First-principles data

c-silicon, Au$_{Si}$ defect, charge 0, spin 1/2, about C1 symmetry, nucleus: Si with 3 Si at 2.33 to 2.36 Å and 1 Au at 2.44 Å, with the most spin
functional: HSE
remark: not the lowest state that a search found; the ground state is unsure; the isotropic part lacks core polarization
principal ²⁹Si hyperfine value (smallest in size): -72.2 MHz
principal ²⁹Si hyperfine value (middle in size): -73.0 MHz
principal ²⁹Si hyperfine value (largest in size): -153 MHz